Simulation summary

Compound & System & Method & Remark & Result \\
\hline
wet-etch step in which F⁻ cleaves the Si-O bond of Si(CH2OH)(OH)2-OSiH3, a cluster representing a low-κ film or a silane monolayer, in aqueous solution & 3 additional explicit water molecules, 1 M etchant, associative mechanism & r2SCAN-D4/SMD//B3LYP-D4 & this method missed its lab check; the change with temperature is unreliable & base-10 logarithm of the per-bond Eyring rate in s⁻¹ at 80 °C and an etchant concentration of 1 mol L⁻¹ 4.6 \\
attack of H3PO4(aq) that breaks the Si–N bond of Si(NH2)2(OH)-NHSiH3 (a cluster representing silicon nitride) & 4 additional explicit water molecules, 1 M etchant, associative mechanism & LC-ωPBE-D3(BJ)/SMD//B3LYP-D4 & this method missed its lab check; the change with temperature is unreliable; probably overstates the barrier, as another protonated group would leave first; ωB97M-V's Si-N barriers are far below those from measured etch rates & base-10 logarithm of the per-bond Eyring rate in s⁻¹ at 80 °C and an etchant concentration of 1 mol L⁻¹ 8.2; base-10 logarithm of the per-bond Eyring rate in s⁻¹ at 160 °C and an etchant concentration of 1 mol L⁻¹ 8.8 \\
the aqueous cleavage of the Si-H bond of Si(SiH3)F2-H (a cluster model of silicon) by HF with H3O⁺ & 3 further explicit waters, etchant at 1 mol/L, its parts already together, associative path & PBE0-D3(BJ)/SMD//B3LYP-D4 & this method missed its lab check; the change with temperature is unreliable & log10 of the per-bond transition state theory rate in s⁻¹ at 80 °C with 1 M preformed etchant complex 1.8 \\
HF2⁻/NH4⁺ attack on the Si–O bond of Si(NH2)3–OSiH3 (SiON cluster model) in water & explicit solvation by 3 extra waters, 1 molar etchant in preassociated form, associative channel & r2SCAN-D4/SMD//B3LYP-D4 & this method missed its lab check; the change with temperature is unreliable; probably overstates the barrier, as another protonated group would leave first & log10 of the per-bond transition state theory rate in s⁻¹ at 80 °C with 1 M preformed etchant complex -1.3 \\
Zn-S bond breaking by acid hydrolysis (H3O⁺, aqueous) in the Zn(OH)(H2O)2-SH cluster model of ZnS & explicit solvation by 3 extra waters, 1 molar etchant, hydrolytic mechanism & ωB97M-V/C-PCM//B3LYP-D4 & this method missed its lab check; the change with temperature is unreliable; the metal has fewer neighbors than in many solids, so may react far more easily than its film; the metal may hold too few waters; ωB97M-V's barriers on metals are below measured ones & base-10 logarithm of the per-bond Eyring rate in s⁻¹ at 80 °C and an etchant concentration of 1 mol L⁻¹ 4.4; base-10 logarithm of the per-bond Eyring rate in s⁻¹ at 160 °C and an etchant concentration of 1 mol L⁻¹ 6.0 \\
NH3-assisted aqueous-phase reaction Ge(OH)3-GeH3 + H2O (Ge–Ge cleavage, Ge cluster model) & 3 additional explicit water molecules, 1 M etchant, associative mechanism & ωB97M-V/C-PCM//B3LYP-D4 & this method missed its lab check; the change with temperature is unreliable; ωB97M-V's barriers for Ge and SiGe are far above those from measured etch rates & base-10 logarithm of the per-bond Eyring rate in s⁻¹ at 80 °C and an etchant concentration of 1 mol L⁻¹ -4.0 \\
HF attack on SiH3-Cl with Si–Cl cleavage in water & 3 additional explicit water molecules, 1 M etchant, associative mechanism & DLPNO-CCSD(T)/CBS//B3LYP-D4 plus ωB97M-V/SMD solvation & this method missed its lab check; the change with temperature is unreliable & base-10 logarithm of the per-bond Eyring rate in s⁻¹ at 80 °C and an etchant concentration of 1 mol L⁻¹ 6.5 \\
reaction of HF with Ge(OH)3–OSiH3 (model compound for oxidized SiGe) that cleaves the Ge–O linkage in aqueous solution & 2 additional explicit water molecules, 1 M etchant, associative mechanism & LC-ωPBE-D3(BJ)/SMD//B3LYP-D4 & this method missed its lab check; the change with temperature is unreliable & base-10 logarithm of the per-bond Eyring rate in s⁻¹ at 80 °C and an etchant concentration of 1 mol L⁻¹ 5.1 \\
Si(OH)-Si bond at a vertex of a ten-atom silicon cage with H caps, as on Si(111), under aqueous H2O2/NH3 oxidation & stepwise oxidation mechanism, with 3 additional explicit waters, etchant as a preformed complex at 1 M & r2SCAN-D4/SMD//B3LYP-D4 & this method missed its lab check; the change with temperature is unreliable; rough, as its top isn't a saddle & log10 of the per-bond transition state theory rate in s⁻¹ at 80 °C with 1 M preformed etchant complex 1.3 \\
the aqueous oxidation of the Si-Si bond of Si(SiH3)(OH)2-SiH3 (a cluster model of silicon) by H2O2 & 1 further explicit water, etchant at 1 mol/L, multistep oxidation & r2SCAN-D4/SMD//B3LYP-D4 & this method missed its lab check; the change with temperature is unreliable & base-10 logarithm of the per-bond Eyring rate in s⁻¹ at 80 °C and an etchant concentration of 1 mol L⁻¹ -2.3 \\
aqueous cleavage of the Si-O bond of SiH2(SiH3)-OH (a cluster model of silicon) by OH⁻ & 3 additional explicit water molecules, 1 M etchant, associative mechanism & ωB97M-V/C-PCM//B3LYP-D4 & this method missed its lab check; the change with temperature is unreliable & base-10 logarithm of the per-bond Eyring rate in s⁻¹ at 80 °C and an etchant concentration of 1 mol L⁻¹ 5.5 \\
neutral Cd–S bond hydrolysis in Cd(OH)(H2O)2–SH (CdS cluster model) in water & hydrolysis in pure H₂O, 3 explicit waters in addition to the reactants & r2SCAN-D4/SMD//B3LYP-D4 & this method missed its lab check; the change with temperature is unreliable; the metal has fewer neighbors than in many solids, so may react far more easily than its film; the metal may hold too few waters; ωB97M-V's barriers on metals are below measured ones & log10 of the Eyring rate constant per bond (s⁻¹) in pure water at 80 °C 3.7; log10 of the Eyring rate constant per bond (s⁻¹) in pure water at 160 °C 4.1 \\
the aqueous cleavage of the Si-N bond of SiF3-NHSiF3 (a cluster model of silicon nitride) by acid hydrolysis with H3O⁺ & 3 further explicit waters, etchant at 1 mol/L, associative path & PBE0-D3(BJ)/SMD//B3LYP-D4 & this method missed its lab check; the change with temperature is unreliable; probably too high, as the hydronium must stay beside the bond; ωB97M-V's Si-N barriers are far below those from measured etch rates & base-10 logarithm of the per-bond Eyring rate in s⁻¹ at 80 °C and an etchant concentration of 1 mol L⁻¹ 4.4; base-10 logarithm of the per-bond Eyring rate in s⁻¹ at 160 °C and an etchant concentration of 1 mol L⁻¹ 4.1 \\
the aqueous cleavage of the Si-N bond of SiF3-NHSi(NH2)3 (a cluster model of silicon nitride) by F⁻ & 3 further explicit waters, etchant at 1 mol/L, associative path & ωB97M-V/C-PCM//B3LYP-D4 & this method missed its lab check; the change with temperature is unreliable; ωB97M-V's Si-N barriers are far below those from measured etch rates & base-10 logarithm of the per-bond Eyring rate in s⁻¹ at 80 °C and an etchant concentration of 1 mol L⁻¹ 4.3 \\
aqueous cleavage of the Si-Sb bond of SiH2(OH)-SbH2 (a cluster model of antimony-doped silicon) by acid hydrolysis with H3O⁺ & 3 additional explicit water molecules, 1 M etchant, associative mechanism & DLPNO-CCSD(T)/CBS//B3LYP-D4 plus ωB97M-V/SMD solvation & this method missed its lab check; the change with temperature is unreliable; probably too high, as the hydronium must stay beside the bond & base-10 logarithm of the per-bond Eyring rate in s⁻¹ at 80 °C and an etchant concentration of 1 mol L⁻¹ -5.6; base-10 logarithm of the per-bond Eyring rate in s⁻¹ at 160 °C and an etchant concentration of 1 mol L⁻¹ -4.0 \\
Ga–P bond oxidation in Ga(OH)2(H2O)-PH2 (GaP cluster model) by aqueous H2O2 & 4 additional explicit water molecules, 1 M etchant, stepwise oxidation & ωB97M-V/C-PCM//B3LYP-D4 & this method missed its lab check; the change with temperature is unreliable; probably too high, as this functional overestimates saddles with a long O-O bond; the metal has fewer neighbors than in many solids, so may react far more easily than its film; the metal may hold too few waters; ωB97M-V's barriers on metals are below measured ones & base-10 logarithm of the per-bond Eyring rate in s⁻¹ at 80 °C and an etchant concentration of 1 mol L⁻¹ -3.0 \\
reaction Sn(CH3)2(OH)-OSn(OH)2CH3 + HF (aqueous Sn–O cleavage, tin-oxo resist cluster model) & 3 additional explicit water molecules, 1 M etchant, pathway in which the metal first binds the incoming group & r2SCAN-D4/SMD//B3LYP-D4 & this method missed its lab check; the change with temperature is unreliable; the metal has fewer neighbors than in many solids, so may react far more easily than its film; the metal may hold too few waters; ωB97M-V's barriers on metals are below measured ones; forms with a further bridge, which can be much lower, were left out & base-10 logarithm of the per-bond Eyring rate in s⁻¹ at 80 °C and an etchant concentration of 1 mol L⁻¹ 8.3 \\
aqueous cleavage of the Si-O bond of Si(OSi(OH)3)F2-OSi(OH)3 (a cluster model of SiO2) by HF2⁻ & 3 additional explicit water molecules, 1 M etchant, associative mechanism & PBE0-D3(BJ)/SMD//B3LYP-D4 & this method missed its lab check; the change with temperature is unreliable & base-10 logarithm of the per-bond Eyring rate in s⁻¹ at 80 °C and an etchant concentration of 1 mol L⁻¹ 7.3 \\
reaction Ge(GeH3)(OH)F-GeH3 + H2O (Ge-Ge cleavage, aqueous, Ge cluster model) & +3 explicit H2O, pure H2O, associative & PBE0-D3(BJ)/SMD//B3LYP-D4 & this method missed its lab check; the change with temperature is unreliable; ωB97M-V's barriers for Ge and SiGe are far above those from measured etch rates & log10 of the Eyring rate constant per bond (s⁻¹) in pure water at 80 °C -8.3; log10 of the Eyring rate constant per bond (s⁻¹) in pure water at 160 °C -6.0 \\
aqueous cleavage of the Si-O bond of SiF-O at a corner of the cube Si8O12, whose other corners bear H (a cluster model of SiO2) by HF with H3O⁺ & explicit solvation by 3 extra waters, 1 molar etchant in preassociated form, associative channel & LC-ωPBE-D3(BJ)/SMD//B3LYP-D4 & this method missed its lab check; the change with temperature is unreliable & log10 of the per-bond transition state theory rate in s⁻¹ at 80 °C with 1 M preformed etchant complex -0.3 \\
HF-mediated Si–O bond scission in the SiO2 model cluster SiF3-OSi(OH)3 in water & with 1 more explicit water and 1 M etchant, adduct-forming associative path & DLPNO-CCSD(T)/CBS//B3LYP-D4 plus ωB97M-V/SMD solvation & this method missed its lab check; the change with temperature is unreliable; rough, as its top isn't a saddle & base-10 logarithm of the per-bond Eyring rate in s⁻¹ at 80 °C and an etchant concentration of 1 mol L⁻¹ 5.2 \\
bond-breaking attack by aqueous F⁻ on the Si–O bond of the Sn-silicate model cluster SiF3–OSn(OH)3 & 3 additional explicit water molecules, 1 M etchant, associative mechanism & ωB97M-V/C-PCM//B3LYP-D4 & this method missed its lab check; the change with temperature is unreliable; the metal has fewer neighbors than in many solids, so may react far more easily than its film; the metal may hold too few waters; forms with a further bridge, which can be much lower, were left out & base-10 logarithm of the per-bond Eyring rate in s⁻¹ at 80 °C and an etchant concentration of 1 mol L⁻¹ 8.1 \\
cleavage of the Si–O bond in the Ga silicate model cluster Si(OH)3-OGa(OH)2(H2O) by aqueous H3PO4 & 3 additional explicit water molecules, 1 M etchant, associative mechanism & ωB97M-V/C-PCM//B3LYP-D4 & this method missed its lab check; the change with temperature is unreliable; the metal has fewer neighbors than in many solids, so may react far more easily than its film; the metal may hold too few waters; forms with a further bridge, which can be much lower, were left out & base-10 logarithm of the per-bond Eyring rate in s⁻¹ at 80 °C and an etchant concentration of 1 mol L⁻¹ 2.5; base-10 logarithm of the per-bond Eyring rate in s⁻¹ at 160 °C and an etchant concentration of 1 mol L⁻¹ 3.3 \\
GeH3-H Ge-H oxidation by H2O2 with HCl, aqueous & +3 explicit H2O, [preassociated etchant] = 1 M, one-step oxidation & DLPNO-CCSD(T)/CBS//B3LYP-D4 plus ωB97M-V/SMD solvation & this method missed its lab check; the change with temperature is unreliable; B3LYP-D4 and ωB97M-V disagree, so the saddle may be misplaced; ωB97M-V's barriers for Ge and SiGe are far above those from measured etch rates & log10 of the per-bond transition state theory rate in s⁻¹ at 80 °C with 1 M preformed etchant complex -6.0 \\